| formula | space group | system | theory | remark | result |
|---|---|---|---|---|---|
| CeHf$_{3}$O$_{8}$ | No. 2 | Y$_{\mathrm{Ce}}$ | r2SCAN with HSE06 band edges | - | N$_{unpaired}$ (q = +1) 0.00; N$_{unpaired}$ (q = 0) 1; N$_{unpaired}$ (q = -1) 0.00 |
| Ba$_{5}$Sb$_{4}$ | No. 64 | H$_{\mathrm{i}}$ | r2SCAN+rVV10 with HSE06 band edges | - | N$_{unpaired}$ (q = +1) 0.00; N$_{unpaired}$ (q = 0) 1; N$_{unpaired}$ (q = -1) 0.00 |
| Ge$_{2}$K$_{2}$O$_{7}$Zr | No. 15 | Ba$_{\mathrm{K}}$ | r2SCAN with HSE06 band edges | - | N$_{unpaired}$ (q = +1) 0.00; N$_{unpaired}$ (q = 0) 1; N$_{unpaired}$ (q = -1) 0.00 |
| KErO2 | R-3m | interstitial O | r2SCAN with HSE06 band edges | - | N$_{unpaired}$ (q = +2) 2; N$_{unpaired}$ (q = +1) 1; N$_{unpaired}$ (q = 0) 0.00; N$_{unpaired}$ (q = -1) 1; N$_{unpaired}$ (q = -2) 0.00 |
| AgZnPO4 | P21/c | Zn vacancy | r2SCAN with HSE06 band edges | further charges may be stable | N$_{unpaired}$ (q = -1) 1; N$_{unpaired}$ (q = -2) 0.00 |
| ZrCuSiAs-type AsLaOZn | - | C$_{\mathrm{As}}$ | r2SCAN with HSE06 band edges | further charges may be stable | N$_{unpaired}$ (q = 0) 1; N$_{unpaired}$ (q = -1) 0.00 |
| potassium gallium hydride (KGaH$_{4}$) | No. 62 | Vac$_{\mathrm{H}}$, 8d site (0.08, 0.02, 0.82) | r2SCAN with HSE06 band edges | further charges may be stable | N$_{unpaired}$ (q = +1) 0.00; N$_{unpaired}$ (q = 0) 1; N$_{unpaired}$ (q = -1) 0.00 |
| brannerite-type CdV2O6 | C2/m | N on O's site, site 4i at 0.33 0 0.87 | r2SCAN with HSE06 band edges | - | N$_{unpaired}$ (q = +3) 0.00; N$_{unpaired}$ (q = +2) 1; N$_{unpaired}$ (q = +1) 0.00; N$_{unpaired}$ (q = -1) 0.00 |
| Mg$_{2}$O$_{8}$Ti$_{3}$ | No. 186 | H$_{\mathrm{i}}$ | r2SCAN with HSE06 band edges | further charges may be stable | N$_{unpaired}$ (q = +1) 0.00; N$_{unpaired}$ (q = 0) 1 |
| CdCu$_{2}$GeSe$_{2}$Te$_{2}$ | No. 5 | Sb$_{\mathrm{Ge}}$ | r2SCAN+rVV10 with HSE06 band edges | - | N$_{unpaired}$ (q = +1) 0.00; N$_{unpaired}$ (q = 0) 1 |
| CaFe2O4-type magnesium aluminum oxide | - | Vac$_{\mathrm{Al}}$, 4c (0.06, 0.25, 0.38) | r2SCAN with HSE06 band edges | further charges may be stable | N$_{unpaired}$ (q = +1) 0.00; N$_{unpaired}$ (q = -2) 1; N$_{unpaired}$ (q = -3) 0.00 |
| MoSe$_{2}$Te$_{2}$W | No. 187 | Vac$_{\mathrm{Se}}$ | r2SCAN+rVV10 with HSE06 band edges | further charges may be stable | N$_{unpaired}$ (q = 0) 0.00; N$_{unpaired}$ (q = -1) 1 |